Calculated properties

Calculations on the (1 0 1) face of NiIn2 [I4/mcm, no. 140] (d_slab = 4.2 Å) with GGA-PBE yield a surface energy per unit area of 0.71 J/m².
Calculations on the (0 0 1) face of WMo2Ge4Si2 [C2/m, no. 12] (d_slab = 18.7 Å) with GGA-PBEsol yield a surface energy per unit area of 1.67 J/m².
Calculations on the (100) surface of WGeSi [I4mm] (6.5 Å film) with GGA-PBE (remark: doubtful: it includes the strain energy of another functional's geometry) yield a surface energy per unit area of 2.26 J/m².
Calculations on the (0 1 0) face of Ba2Sn [Pnma, no. 62] (d_slab = 5.7 Å) with GGA-PBE yield a surface energy per unit area of 0.34 J/m².
With PET-OMAD-S (machine-learned potential), we obtain for the (10-10) face of 2H-ZnS (d_slab = 6.6 Å) a surface energy per unit area of 0.45 J/m².
With PBE+rVV10L, we obtain for the (110) surface of K2BrI [P4/mmm] (8.9 Å film) (remark: doubtful: it includes the strain energy of another functional's geometry) a surface energy per unit area of 0.20 J/m².
With r²SCAN, we obtain for the (1 1 0) face of PdNiSi2 [Pmm2, no. 25] (d_slab = 6.8 Å) a surface energy per unit area of 0.91 J/m².
With SevenNet-l3i5 (machine-learned potential), we obtain for the (101) surface of NiRu [P4/mmm] (8.5 Å film) a surface energy per unit area of 1.87 J/m².
With PET-OMat-S (machine-learned potential), we obtain for the (11-20) face of InGaNAs [P3m1, no. 156] (d_slab = 3.7 Å) a surface energy per unit area of -0.08 J/m².
With GGA-PBEsol, we obtain for the (1 1 1) face of CaF2-type NiSi2 (d_slab = 12.4 Å) a surface energy per unit area of 1.21 J/m².
Calculations on the (0 0 1) face of W2MoSi6 [C222, no. 21] (d_slab = 19.8 Å) with SevenNet-0 (machine-learned potential) yield a surface energy per unit area of 1.09 J/m².
Calculations on the (11-20) face of In2AlNP2 [P3m1, no. 156] (d_slab = 7.7 Å) with GGA-PBEsol yield a surface energy per unit area of 0.70 J/m².
With PBEsol+D3, we obtain for the (11-20) surface of MgZnO2 [R3m] (4.9 Å film) (remark: doubtful: it includes the strain energy of another functional's geometry) a surface energy per unit area of 1.61 J/m².
With GGA-PBEsol, we obtain for the (0001) surface of hcp Cd [P63/mmc] (7.9 Å film) a surface energy per unit area of 0.39 J/m². Experimentally, Cd (phase not stated) has a mean surface energy of 0.675 J/m² (563 to 573 K).
Calculations on the (0 1 0) face of alpha-Ga (d_slab = 7.6 Å) with GGA-PBEsol yield a surface energy per unit area of 0.91 J/m². Experiment gives Ga (Cmce) a mean surface energy of 0.77 J/m² (293 K).
With r²SCAN, we obtain for the (1 0 0) face of PtNiGeSi [Pmn2_1, no. 31] (d_slab = 7.0 Å) (remark: doubtful: it includes the strain energy of another functional's geometry) a surface energy per unit area of 1.53 J/m².
With RPBE, we obtain for the (100) surface of VCoSi [Pnma] (8.8 Å film) (remark: doubtful: it includes the strain energy of another functional's geometry) a surface energy per unit area of 3.04 J/m².
Calculations on the (10-10) face of ScAgGe [P-62m, no. 189] (d_slab = 3.9 Å) with GGA-PBE (remark: doubtful: it includes the strain energy of another functional's geometry) yield a surface energy per unit area of 1.36 J/m².
With EAM (force field), we obtain for the (1 1 0) face of W2Mo [Cmme, no. 67] (d_slab = 6.4 Å) a surface energy per unit area of 2.86 J/m².
With GGA-PBEsol, we obtain for the (110) surface of Ti2SnN3Br [P4/mmm] (6.5 Å film) a surface energy per unit area of 0.26 J/m².
With WC, we obtain for the (100) surface of NaFeAs [P4/nmm] (7.7 Å film) (remark: doubtful) a surface energy per unit area of 1.21 J/m².
Calculations on the (1 0 0) face of LiFeP [P4/nmm, no. 129] (d_slab = 5.5 Å) with r²SCAN (remark: doubtful: it includes the strain energy of another functional's geometry) yield a surface energy per unit area of 1.79 J/m².
With r2SCAN+rVV10, we obtain for the (11-20) surface of InGaSb2 [P3m1] (4.5 Å film) (remark: doubtful: it includes the strain energy of another functional's geometry) a surface energy per unit area of 0.46 J/m².
Calculations on the (0 0 1) face of Ni2Cu3 [Immm, no. 71] (d_slab = 12.4 Å) with EAM (force field) yield a surface energy per unit area of 2.49 J/m².